Computed values

Formula, Space group, System, Functional, Local spin population from Voronoi analysis [electrons]
monoclinic HfO2, P21/c, "Nb on Hf's site next to interstitial F, charge +1, spin 1/2, about C1 symmetry, nucleus: Hf with 7 O at 2.04 to 2.24 Å, 4.23 Å from the atom with the most spin", DD-PBE0 on HSE06 geometries, 0.005